Simulation summary

[DD-PBE0 on HSE06 geometries] HfZrO4 (space group Pc), Sr on Hf's site next to Sr on Hf's site, polar orthorhombic phase, Hf and Zr in alternate (001) planes, charge -1, spin 1/2, about C1 symmetry, nucleus: Sr with 8 O at 2.22 to 2.70 Å, part of the defect, 2.28 Å from the atom with the most spin (remark: this charge is never the stable one; the isotropic part lacks core polarization): a_iso(⁸⁷Sr) = -21.4 MHz, dipolar hyperfine coupling constant T of ⁸⁷Sr (A∥ = a_iso + 2T) = -8.08 MHz
[HSE] polar orthorhombic HfO₂ (space group Pca2₁, orthorhombic), substitutional Sr on the Hf site paired with substitutional Ta on the Hf site, charge -2, spin 1/2, about C1 symmetry, nucleus: Sr with 8 O at 2.27 to 3.05 Å, part of the defect, 3.7 Å from the atom with the most spin (remark: the electron may be partly the host's own; the isotropic part lacks core polarization): a_iso(⁸⁷Sr) = -0.09 MHz, dipolar hyperfine coupling constant T of ⁸⁷Sr (A∥ = a_iso + 2T) = -0.09 MHz
[r2SCAN on HSE06 geometries] monoclinic ZrO₂, substitutional Sr on the Zr site paired with substitutional Ta on the Zr site, charge 0, spin 1/2, about C1 symmetry, nucleus: Sr with 7 O at 2.33 to 2.47 Å, part of the defect, 2.38 Å from the atom with the most spin (remark: this charge is never the stable one; the isotropic part lacks core polarization): a_iso(⁸⁷Sr) = -21.3 MHz, dipolar hyperfine coupling constant T of ⁸⁷Sr (A∥ = a_iso + 2T) = -5.34 MHz